Simulation summary

Compound & System & Functional & Remark & Net Bader charge per area of the C [e/nm²] \\
\hline
hcp Ru(0001) / 7.1 C atoms per nm² / fcc Rh(111) junction & bottom-to-top order, ≤0.3% strain, close-packed directions aligned & r²SCAN & an idealized interface; a lower structure may exist & -5.0 \\
Si-terminated fluorite CoSi₂(111) homojunction at an interfacial C coverage of 8.2 atoms nm⁻² & stack order bottom → top, close-packed atomic rows parallel, both electrodes aligned & r²SCAN & an idealized interface & -8.5 \\